compound	symmetry	method	volume [Å³/atom]
Be3ZnTe2S2	Cmm2	WC	19.3
Y3NiPtAg3	P-62c	GGA-PBEsol	20.4
ordered ZnTe$_{0.25}$Se$_{0.75}$	I4mm	r2SCAN+rVV10+SOC	23.8
AlIrNbLi	F-43m	r²SCAN	14.5
V$_4$Ag$_3$CuO$_{12}$	Immm	PET-MAD-S 1.6 (machine-learned potential)	10.1
CaPdCuGa	R3m	r²SCAN	19.8
KCsO$_8$Br$_2$	R-3m	SevenNet-l3i5 (machine-learned potential)	20.3
Zn$_2$AuPd$_8$	C2/m	r²SCAN	14.8
ZrRb$_2$Br$_5$Cl	I4mm	LDA	29.5
ordered Zn$_{0.5}$Cd$_{0.5}$Se	Pmn2$_1$	Stillinger-Weber (force field)	27.7
MoW3O8F8	Imm2	r2SCAN+rVV10	12.4
Co$_4$Rh$_7$RuMo$_4$	Fmm2	HSE	12.9
Au$_4$KRbCs$_6$P$_4$	Cm	GGA-PBEsol	32.3
Ag2Al	P4/nmm	PET-OMat-S (machine-learned potential)	17.2
BeMgC	F-43m	r²SCAN	9.9
Sn$_2$Sc$_8$Se$_3$S$_3$	C2/m	HISS	20.4